First-principles data

the aqueous cleavage of the Si-Si bond of Si(SiH3)F2-SiH3 (a cluster model of silicon) by water (helped by HF), 3 further explicit waters, etchant at 1 mol/L, associative path; DLPNO-CCSD(T)/CBS//B3LYP-D4 plus ωB97M-V/SMD solvation (remark: this method missed its lab check); ΔG of the product complex vs. separated reactants (25 °C) -88.3 kJ/mol
Co solute at the (11$\bar{2}$4)[1$\bar{1}$00] STGB in hcp Ru, dopant on Ru site, 3.1 dopant atoms/nm²; PBEsol + Landauer transport (remark: the same calculation in r2SCAN missed its lab check on pure metals' clean boundaries; the functionals differ widely on the added resistance; what a magnetic solute adds depends strongly on the functional; the functionals differ on the solute's moment; may not be converged; its magnetic state is unsure); additional specific resistance due to the solute -0.015 fΩ m²; area-normalized resistance 0.726 fΩ m²; average reflection probability R 56.0 %; Landauer conductance per unit area 0.7710 ×10¹⁵ S/m²
gas-phase reaction HfCl4 + SiH(NH2)3 → HfHCl3 + SiCl(NH2)3, second reactant: a molecular model of a hydride on nitride; surface modeled: silicon nitride; PBE0-D3(BJ)//ωB97X-D3(BJ) (remark: not checked against measurements; the saddle lies below the separated products; another of the model's groups binds in the highest saddle, which may lie too low; a lower saddle may exist); enthalpy of the singlet transition state relative to the separated reactants at 298 K -6.3 kJ/mol
the aqueous oxidation of the Si-As bond of SiH2(OH)-AsH2 (a cluster model of arsenic-doped silicon) by HO2⁻, 3 further explicit waters, etchant at 1 mol/L, multistep oxidation; ωB97M-V/SMD//B3LYP-D4 (remark: this method missed its lab check); electronic complexation energy (reactant complex minus separated reactants) -64.5 kJ/mol; TS1 electronic energy relative to the free reactants (Si-O bond forms) -35.2 kJ/mol; relative electronic energy of the adduct intermediate (separated reactants set to zero) -67.6 kJ/mol; electronic energy of the second transition state relative to the separated reactants (As-O forms, Si-As breaks, O-O breaks and H transfer) -31.3 kJ/mol; E$_{el}$(product complex) − E$_{el}$(separated reactants) -452.7 kJ/mol
Si(111), with one F on each top Si atom, etch step (*Si)3SiF + H(g) → (*Si)2SiHF + *Si• (H• breaking the Si-Si back bond), 1.15 nm² cell; HSE06-D3(BJ)//r2SCAN+rVV10 (remark: this method missed its lab check on barriers; semilocal DFT tends to lower or remove radicals' barriers; the saddle may be that of another motion); reaction barrier with respect to the adsorbed reactant 0.04 eV; saddle-point energy relative to the separated reactants 0.02 eV; largest cumulative energy rise between any state and a later one on the reaction pathway 0.04 eV
Cu_2 on clean rutile TiO$_2$(110), unreacted on the surface; GGA-PBEsol (remark: the same calculation in r2SCAN+rVV10 missed its lab check; the heaped form may be barely stable, or a saddle; depends on the slab's thickness); energy of the heaped or upright form less the flat-lying form 1.12 eV
*RhF$_6$ + *H → *RhF$_5$ + *HF on the mixed Al/Rh-terminated RhAl(110) surface; harmonic transition-state theory on r2SCAN+rVV10//rev-vdW-DF2 (remark: the same calculation in rev-vdW-DF2 missed its lab check on barriers; the surface itself rearranges; only an estimate, as no saddle converged); log10 of the backward rate constant in site⁻¹ s⁻¹ at 300 °C and unit coverages -8.9
hydroxylated α-cristobalite SiO$_2$(101) with 4.9 single silanols per nm², etch step (*NH)2(*O)SiF + HF(g) → (*NH)(*O)SiF2···*NH2 (HF adding across the Si-N back bond; NH in place of two of the site's O neighbours), cell area 1.63 nm²; r2SCAN+rVV10; r(Si-F) at the TS, bond formed 2.15 angstrom; r(N-H) at the TS, bond formed 1.20 angstrom; fluorine-hydrogen distance in the transition-state geometry, for the bond that breaks 1.24 angstrom; lower-bound estimate of the imaginary harmonic frequency at the transition state 616 cm-1
gaseous Ir(N2), name: (dinitrogen)iridium; PBE0-D3(BJ)//ωB97X-D3(BJ) (remark: not checked against measurements); ionisation energy (vertical) 8.27 eV; first adiabatic ionization energy 8.28 eV; EA (vertical) 1.04 eV
dissociative ionization of gas-phase CrO$_2$I$_2$ by electron impact to give CrO$_2$I⁺ + I + 2e⁻; ωB97M-V//ωB97X-D3(BJ) (remark: not checked against measurements; unsure, as CCSD(T) disagrees; the double hybrid and the other functionals disagree; includes a large, rough spin-orbit shift; a ground state's spin is unsure; spin-contaminated); thermochemical threshold at 0 K 11.35 eV
InGaZnO$_4$ in a low-density amorphous state at 5.53 g/cm³, Zn atom (neighbours O at 1.90, 2.05, 2.24 and 2.30 Å; H at 1.66 Å; nearest metal In at 3.07 Å; 1.66 Å from the defect) at interstitial H (charge -1; as H on metal; nearest metals Zn at 1.7 Å, In at 1.9 Å, Zn at 3.0 Å, Ga at 3.3 Å and Ga at 3.5 Å); HSE06 on r2SCAN geometries (remark: such values missed their lab check; a learned potential made the glass; usually not the lowest form at this charge; the sign means little, as η is near 1); ⁶⁷Zn C_Q -20.5 MHz; η$_Q$ 0.94
N-doped Σ5 (310)[001] symmetric tilt grain boundary of bcc Mo, 1 solute atom per 0.78 nm²; GGA-PBEsol (remark: the same calculation in r2SCAN missed its lab check); E$_{seg}$,min (from a bulk Mo interstitial site, negative if bound) -1.90 eV